| Compound | Symmetry | System | Functional | Remark | Result |
|---|---|---|---|---|---|
| Pb3Cd2Se5 | R-3m, rhombohedral | +2% strain along the [11-20] axis, no transverse cell relaxation | optPBE-vdW | - | calculated direct band gap 0.564 eV |
| V2MoO8 | Cmm2, orthorhombic | uniaxially strained by -1.5% along [100] | GLLB-SC | - | electron effective mass 1.24 m₀ |
| C4H12Br6O4Ta2 | P-1 | at 0.5 GPa | HSE06+D3(BJ) | - | calculated band-gap energy 3.59 eV |
| KAlTe2 | C2/c, monoclinic | - | DFT-r2SCAN | - | incompressibility 14 GPa |
| BaGe7P10 | P1, triclinic | - | DFT-r2SCAN | doubtful | harmonic mean of the directional hole effective masses 0.667 m₀ |
| ScRhCoSi2 | F222, orthorhombic | - | DFT-r2SCAN | - | volume per atom 14.4 Å³/atom |
| NbCu3 | Fm-3m | - | SCAN | - | volume per atom 13.0 Å³/atom |
| Mg5CoNi2O8 | P4/mmm, tetragonal | - | DFT-r2SCAN | not the ground state | second-order elastic constant C44 108.0 GPa; maximum local spin moment 2.636 μB; Hill-averaged Poisson ratio 0.238; longitudinal sound velocity vl (polycrystalline) 8.412 km/s; aggregate shear-wave velocity VS 4.934 km/s; θD from the mean sound velocity 774.7 K |